Computed values

[MACE-MPA-0 (machine-learned potential)] ZrIr₂Ga (space group P4/mmm, No. 123): E_f = -0.69 eV/atom